DFT results

* 3C-SiC (F-43m), Y on Si's site, charge -1, no free-carrier scattering, 1e20 defects/cm³: PBEsol (partly with r2SCAN force constants) + T-matrix and Boltzmann transport (remark: the same calculation in r2SCAN missed its lab check on dopants that give free carriers; the defect's scattering is probably a little low; may not be converged in the phonon mesh; from a small supercell, whose images affect the defect strongly) suppression of the phonon thermal conductivity at 300 K 62 %, extra thermal resistivity at T = 300 K 3.3 m K/kW